Simulation summary

Compound & Case & Theory & Remark & C_Q(¹⁷O) [MHz] & Electric field gradient asymmetry parameter \\
\hline
amorphous InGaZnO4 (cooled at 3 K/ps) & O atom (bonded to 1 Ga and 3 Zn; 2.08 Å from the defect) at interstitial H (charge -1; as a hydroxyl; nearest metals Ga at 2.4 Å, Ga at 2.5 Å, Zn at 2.5 Å, Ga at 2.8 Å and In at 2.8 Å) & DFT (r2SCAN) & such values missed their lab check; a learned potential made the glass; the structure isn't a minimum in HSE06; metals trap two of the electrons, and in HSE06 such forms are almost never as stable as charge +1; includes a lasting rearrangement of the glass & -2.54 & 0.64 \\